Computed values

monoclinic CrMo2Se4S2 [Pc, no. 7], at 300 K / r²SCAN+rVV10 / median phonon MFP for thermal transport 130 nm / median group velocity of heat-carrying phonons 3.0 km/s / median heat-carrier lifetime 30 ps
Be2(BO3)F [R-3c], at 600 K / r2SCAN / median phonon MFP for thermal transport 3.0 nm / median group velocity of heat-carrying phonons 4.8 km/s / median heat-carrier lifetime 0.66 ps
rhombohedral ZnAlAsS [R3m, no. 160], at 600 K / r2SCAN / median phonon MFP for thermal transport 76 nm / median group velocity of heat-carrying phonons 2.9 km/s / median heat-carrier lifetime 25 ps
monoclinic NiPdSi2 [P21/m, no. 11], at 300 K / r2SCAN / median phonon MFP for thermal transport 38 nm / median group velocity of heat-carrying phonons 3.1 km/s / median heat-carrier lifetime 10 ps
tetragonal LiUN2 [I41/amd, no. 141], at 300 K / r2SCAN / median phonon MFP for thermal transport 100 nm / median group velocity of heat-carrying phonons 2.7 km/s / median heat-carrier lifetime 28 ps
alpha-AlF3 [R-3c], at 300 K / r2SCAN / median phonon MFP for thermal transport 13 nm / median group velocity of heat-carrying phonons 3.5 km/s / median heat-carrier lifetime 4.2 ps
trigonal FePtSbO6 [P-31c, no. 163], at 600 K / r²SCAN+U / median phonon MFP for thermal transport 20 nm / median group velocity of heat-carrying phonons 3.0 km/s / median heat-carrier lifetime 6.0 ps
orthorhombic Ba2FeInO5 [Cmc21, no. 36], at 300 K / r²SCAN+U / median phonon MFP for thermal transport 19 nm / median group velocity of heat-carrying phonons 2.2 km/s / median heat-carrier lifetime 9.1 ps
orthorhombic Ba3FeS5 [Pnma, no. 62], at 300 K / r²SCAN+rVV10 / median phonon MFP for thermal transport 8.7 nm / median group velocity of heat-carrying phonons 2.0 km/s / median heat-carrier lifetime 3.8 ps
orthorhombic ZrSnO4 [Cmmm, no. 65], at 300 K / r2SCAN / median phonon MFP for thermal transport 63 nm / median group velocity of heat-carrying phonons 4.0 km/s / median heat-carrier lifetime 14 ps
MgGaAlTe2Se2 [C2], at 300 K / r²SCAN+rVV10 / median phonon MFP for thermal transport 86 nm / median group velocity of heat-carrying phonons 1.9 km/s / median heat-carrier lifetime 39 ps
orthorhombic MgP2 [Cmce, no. 64], at 300 K / r2SCAN / median phonon MFP for thermal transport 26 nm / median group velocity of heat-carrying phonons 3.8 km/s / median heat-carrier lifetime 6.6 ps
Ba3Ir2O9 [R-3c], at 300 K / r2SCAN / median phonon MFP for thermal transport 13 nm / median group velocity of heat-carrying phonons 2.0 km/s / median heat-carrier lifetime 6.3 ps
orthorhombic CaO2 [Immm, no. 71], at 300 K / r2SCAN / median phonon MFP for thermal transport 13 nm / median group velocity of heat-carrying phonons 4.0 km/s / median heat-carrier lifetime 2.8 ps
orthorhombic Ag2GaSbS4 [Pmn21, no. 31], at 300 K / r2SCAN / median phonon MFP for thermal transport 31 nm / median group velocity of heat-carrying phonons 1.6 km/s / median heat-carrier lifetime 16 ps
rhombohedral MnTe6O13 [R-3, no. 148], at 300 K / r²SCAN+U / median phonon MFP for thermal transport 27 nm / median group velocity of heat-carrying phonons 2.2 km/s / median heat-carrier lifetime 11 ps